Calculated properties

When Bi2SnTe5 (P-3m1) is calculated with PET-MAD, harmonic, on a structure that the potential relaxed and DFT didn't, the minimum optical mode frequency at Γ from a machine-learning force field (MLFF, imaginary modes negative) is 9 cm⁻¹, the maximum phonon frequency at Γ from a machine-learned interatomic potential (no NAC) is 180 cm⁻¹, the phonon ω_min over cell-doubling q (ML potential, < 0 if imaginary) is 5 cm⁻¹, the largest imaginary phonon frequency from a machine-learning potential (given as negative, 0 if none) is 0 cm⁻¹, the maximum phonon frequency (machine-learning potential) is 180 cm⁻¹ and the ⟨ωph⟩ (ML potential) is 80 cm⁻¹. When the MnCoSi2 (100) surface (P21, no. 4) is calculated with DFT (r2SCAN), the E_surf is 1.86 J m-2.